DFT results

HSE12s gives Ni8SnAs2 (space group P-1) a theoretical energy band gap of 0.00 eV.

GGA-PBEsol gives LiAlO2 (space group R3m) a theoretical energy band gap of 2.05 eV.

HSE03 predicts that a Sn2NiF6(10-10) slab (space group P-3) (20.3 Å thin film) has a theoretical energy band gap of 4.14 eV.

HISS+SOC gives a BaAu2InBi(100) slab (space group I-4m2) (9.4 Å thin film) a theoretical energy band gap of 0.00 eV.